Computed values

r2SCAN+rVV10 run on La2ZnNiS5 (lanthanum zinc nickel sulfide) (Pnma) finished: formation energy per atom = -1.61 eV atom⁻¹